First-principles data

| Compound | Space group | System | Method | Remark | Result |
|---|---|---|---|---|---|
| MoS3 | - | isolated sheet, uniaxial Δa/a_0 = +1.5%, with a the shortest lattice vector | PBE | doubtful: the cells may differ in a second way, such as a distortion that only some of them made, so their differences needn't come from the stated change | hole mass (harmonic mean over directions) 3.796 m_e; energy relative to the unstrained cell 0.294 meV/atom |
| PbSi5N8 | Pm | - | r²SCAN | doubtful | hole mass (harmonic mean over directions) 1.995 m_e |
| GaAlO3 | Cm | +1.5% uniaxial strain along [100] | GLLB-SC | doubtful | hole mass (harmonic mean over directions) 4.886 m_e |
| InGaO3 | R32 | (0001)-plane biaxial strain: -1% | PBEsol | doubtful | hole mass (harmonic mean over directions) 2.173 m_e |
| TiSi2GeO8 | P-1 | at 12 GPa | r²SCAN | - | hole mass (harmonic mean over directions) 1.418 m_e |
| MgSiSe3 | Cm | pressurized to 1.5 GPa | rVV10 | doubtful | hole mass (harmonic mean over directions) 0.609 m_e |
| CsTlBr2 | P-3m1 | - | PBEsol | - | hole mass (harmonic mean over directions) 1.433 m_e; shear modulus (Hill average) 5.79 GPa; Young's modulus (Hill average) 15.46 GPa; elastic constant C11 19.38 GPa; elastic constant C12 13.12 GPa |
| Mo2S3Se | P-3m1 | +1% biaxial strain in the (0001) plane | PBE+D3(BJ) | - | hole mass (harmonic mean over directions) 0.781 m_e; energy relative to the unstrained cell 2.636 meV/atom; mean in-plane stress, positive in tension 2.545 GPa |